Q: What does HSE06@PBE give for Ga2AlP3 in Cmc21 (Cmc21-type order, 56% pairs of dissimilar atoms)?
A: The computed band gap is 2.3 eV.

Q: What does LDA give for ordered MgS0.5Se0.5 in P-4m2 (+1.6% strain applied along the [001] axis)?
A: The computed band gap is 2.7 eV.

Q: What does GFN1-xTB (tight binding) give for Mo2CoS4 in C2/m (-1% isotropic strain within the (010) plane)?
A: The computed band gap is 0.0 eV.

Q: What does PBEsol+SOC give for antifluorite disodium selenide in Fm-3m (+2% equibiaxial strain in (110), other strain components zero)?
A: The computed band gap is 1.8 eV.

Q: What does HSE give for W3CrN4 in C2/m (at 10 GPa)?
A: The computed band gap is 0.0 eV.

Task: estimate the rVV10 result for GeSi2C2 in R3m.
Answer: computed band gap 0.0 eV

Q: What does LDA give for GeSi5 in Cm (+2.4% biaxial strain in the (001) plane)?
A: The computed band gap is 0.3 eV.

Task: estimate the HSE06@PBE result for K2AgTaS4 in Fddd.
Answer: computed band gap 3.6 eV

Task: estimate the TPSS result for ordered Ga0.2Al0.8P in R3m.
Answer: computed band gap 1.6 eV

Task: estimate the rev-vdW-DF2 result for Pb2ZnI6 in P3m1 (in the Pb2CdI6 lattice).
Answer: computed band gap 1.5 eV

Task: estimate the HSE06@PBE result for LiSbO2 in C2/c.
Answer: computed band gap 1.4 eV

Task: estimate the HSE result for Sc2InGaO6 in R3.
Answer: computed band gap 4.7 eV